InGaZnO4 [P2/m], Sn–W defect pair (Sn_In–W_In), ordered cations, on the In site with 6 O neighbours (mean 2.19 Å) and the In site with 6 O neighbours (mean 2.19 Å), spin 1 μB at q = +3 and 2 μB at q = +2, metastable configuration at q = +2; HSE06 + one-dimensional multiphonon theory (remark: the pair isn't bound at some charges; from an extrapolated curve; such values missed their lab check badly, and real capture can be far faster); direct multiphonon capture cross-section at 450 K (electron capture at charge +3) 5.2e-14 cm²
diamond cubic Si, Cr in an interstitial position (Cr_i), total magnetic moment 5 μB for q = +1 and 4 μB for q = 0; HSE06 + one-dimensional multiphonon theory (remark: one charge would lose its carrier to a band; depends on the cell's size; such values missed their lab check badly, and real capture can be far faster); direct multiphonon capture cross-section at 450 K (electron capture at charge +1) 2.9e-14 cm²